the reaction between adsorbed acetylacetonate and adsorbed atomic oxygen forming CH₃C(O)CHC(CH₂)O* and OH* on Ru(101̄5) (acac: acetylacetonate) was studied in harmonic transition-state theory on rev-vdW-DF2 (remark: this method missed its lab check on barriers), where its log10 k_fwd (s⁻¹ per site, unit coverages) at 200 °C equals -0.7, its log10 k_fwd (s⁻¹ per site, unit coverages) at 300 °C equals 1.6, its log10 k_fwd (s⁻¹ per site, unit coverages) at 400 °C equals 3.2 and its 300 °C reverse rate constant per site at unit coverages, log10(k/s⁻¹) equals 2.3. Within harmonic transition-state theory on optB88-vdW//rev-vdW-DF2, *Mo(CO) → *Mo + *CO on Mo(110) (remark: the same calculation in rev-vdW-DF2 missed its lab check on barriers) is found to have a log₁₀ of the forward rate constant kf (s⁻¹) at 200 °C of 11.9, a log₁₀ of the forward rate constant kf (s⁻¹) at 300 °C of 12.1, a log₁₀ of the forward rate constant kf (s⁻¹) at 400 °C of 12.3 and a 300 °C reverse rate constant per site at unit coverages, log10(k/s⁻¹) of 12.7.